DFT results

formula & system & theory & remark & result \\
\hline
gas-phase reaction Ru(tfac)2 → Ru(tfac) + tfac & tfac: trifluoroacetylacetonato & ωB97M-V//PBE0-D3(BJ) & not checked against measurements; a ground state's spin is unsure & enthalpy of bond dissociation at 298 K 434.8 kJ mol⁻¹; ΔG (298 K, 1 bar) 369 kJ mol⁻¹; ΔG (500 K, 1 bar) 322 kJ mol⁻¹; ΔG (700 K, 1 bar) 275 kJ mol⁻¹ \\
the gas-phase reaction Bi(OEt)3 → Bi(OEt)2 + OEt & - & ωB97M(2)//PBE0-D3(BJ) & not checked against measurements & enthalpy of bond dissociation at 298 K 278.6 kJ mol⁻¹ \\
gas-phase reaction Ba(triaz)2 → Ba(triaz) + triaz & triaz: 1,3-diisopropyltriazenido & ωB97M-V//PBE0-D3(BJ) & not checked against measurements & enthalpy of bond dissociation at 298 K 402.1 kJ mol⁻¹; ΔG (298 K, 1 bar) 336 kJ mol⁻¹; ΔG (500 K, 1 bar) 287 kJ mol⁻¹; ΔG (700 K, 1 bar) 238 kJ mol⁻¹ \\
gas-phase reaction Pt(CO)3(py) → Pt(CO)2(py) + CO & py: pyridine & ωB97M-V//PBE0-D3(BJ) & not checked against measurements & enthalpy of bond dissociation at 298 K 55.7 kJ mol⁻¹; ΔG (298 K, 1 bar) 13 kJ mol⁻¹; ΔG (500 K, 1 bar) -18 kJ mol⁻¹; ΔG (700 K, 1 bar) -49 kJ mol⁻¹ \\
the gas-phase reaction Ru(EtCp)Et(CO)2 → Ru(EtCp)(CO)2 + Et & - & ωB97M(2)//PBE0-D3(BJ) & not checked against measurements & enthalpy of bond dissociation at 298 K 235.7 kJ mol⁻¹ \\
gas-phase reaction Mo(OiPr)5 → Mo(OiPr)4 + OiPr & - & ωB97M-V//PBE0-D3(BJ) & not checked against measurements; a ground state's spin is unsure & enthalpy of bond dissociation at 298 K 301.4 kJ mol⁻¹; ΔG (298 K, 1 bar) 239 kJ mol⁻¹; ΔG (500 K, 1 bar) 196 kJ mol⁻¹; ΔG (700 K, 1 bar) 153 kJ mol⁻¹ \\
gas-phase reaction TiI3 → TiI2 + I & - & ωB97M-V//PBE0-D3(BJ) & unsure, as CCSD(T) disagrees & enthalpy of bond dissociation at 298 K 249.5 kJ mol⁻¹; ΔG (298 K, 1 bar) 211 kJ mol⁻¹; ΔG (500 K, 1 bar) 184 kJ mol⁻¹; ΔG (700 K, 1 bar) 156 kJ mol⁻¹ \\
the gas-phase reaction RuCpI(CO)2 → RuCp(CO)2 + I & - & ωB97M(2)//PBE0-D3(BJ) & not checked against measurements & enthalpy of bond dissociation at 298 K 258.1 kJ mol⁻¹ \\
gas-phase reaction Si(NMe2)(OH)3 → Si(OH)3 + NMe2 & - & CCSD(T)//PBE0-D3(BJ) & not checked against measurements & enthalpy of bond dissociation at 298 K 431.5 kJ mol⁻¹ \\
the gas-phase reaction ZrCl2(OH)2 → ZrCl2(OH) + OH & - & PBE0-D3(BJ) & not checked against measurements & enthalpy of bond dissociation at 298 K 510.7 kJ mol⁻¹; ΔS$_{rxn}$ at 298 K and 1 bar 145 J/(mol K) \\
gas-phase reaction Ni(CO)3(PH3) → Ni(CO)3 + PH3 & - & PBE0-D3(BJ) & this method missed its lab check & enthalpy of bond dissociation at 298 K 95.4 kJ mol⁻¹; ΔS$_{rxn}$ at 298 K and 1 bar 143 J/(mol K) \\
gas-phase reaction GaCpMe2 → GaCpMe + Me & - & CCSD(T)//PBE0-D3(BJ) & not checked against measurements & enthalpy of bond dissociation at 298 K 309.1 kJ mol⁻¹ \\
gas-phase reaction SnCl3(NHiPr) → SnCl3 + NHiPr & - & CCSD(T)//PBE0-D3(BJ) & not checked against measurements & enthalpy of bond dissociation at 298 K 287.8 kJ mol⁻¹ \\
gas-phase reaction BCl(NH2)2 → B(NH2)2 + Cl & - & PBE0-D3(BJ) & not checked against measurements & enthalpy of bond dissociation at 298 K 509.2 kJ mol⁻¹; ΔS$_{rxn}$ at 298 K and 1 bar 138 J/(mol K) \\
the gas-phase reaction InH2(NCO) → InH2 + NCO & - & ωB97M(2)//PBE0-D3(BJ) & not checked against measurements & enthalpy of bond dissociation at 298 K 401.9 kJ mol⁻¹ \\
the gas-phase reaction AuMe3(OH2) → AuMe3 + H2O & - & CCSD(T)//PBE0-D3(BJ) & - & enthalpy of bond dissociation at 298 K 59.8 kJ mol⁻¹ \\
gas-phase reaction Ti(OMe)3(OiPr) → Ti(OMe)3 + OiPr & - & PBE0-D3(BJ) & not checked against measurements & enthalpy of bond dissociation at 298 K 382.0 kJ mol⁻¹; ΔS$_{rxn}$ at 298 K and 1 bar 209 J/(mol K) \\
gas-phase reaction Ti(NMe2)3(NC4H8) → Ti(NMe2)3 + NC4H8 & NC4H8: pyrrolidino & CCSD(T)//PBE0-D3(BJ) & not checked against measurements & enthalpy of bond dissociation at 298 K 347.5 kJ mol⁻¹ \\
gas-phase reaction SnHI3 → SnHI2 + I & - & CCSD(T)//PBE0-D3(BJ) & - & enthalpy of bond dissociation at 298 K 242.1 kJ mol⁻¹ \\
gas-phase reaction AlH2(vinyl) → AlH2 + vinyl & - & PBE0-D3(BJ) & not checked against measurements & enthalpy of bond dissociation at 298 K 365.3 kJ mol⁻¹; ΔS$_{rxn}$ at 298 K and 1 bar 159 J/(mol K) \\
gas-phase reaction HfF4(OH2) → HfF4 + H2O & - & CCSD(T)//PBE0-D3(BJ) & not checked against measurements & enthalpy of bond dissociation at 298 K 72.7 kJ mol⁻¹ \\
the gas-phase reaction AlMe2(nBu) → AlMe2 + nBu & - & r²SCAN-D4//PBE0-D3(BJ) & not checked against measurements & enthalpy of bond dissociation at 298 K 300.8 kJ mol⁻¹ \\
the gas-phase reaction AuMe(NH3) → AuMe + NH3 & - & r²SCAN-D4//PBE0-D3(BJ) & this method missed its lab check & enthalpy of bond dissociation at 298 K 122.5 kJ mol⁻¹ \\
gas-phase reaction GeF3Cl → GeF2Cl + F & - & ωB97M-V//PBE0-D3(BJ) & - & enthalpy of bond dissociation at 298 K 504.7 kJ mol⁻¹; ΔG (298 K, 1 bar) 459 kJ mol⁻¹; ΔG (500 K, 1 bar) 427 kJ mol⁻¹; ΔG (700 K, 1 bar) 396 kJ mol⁻¹ \\